rhombohedral Al7 In2 Ni6 (R3, no. 146); PBE; cell volume per atom: 14.8 A^3/atom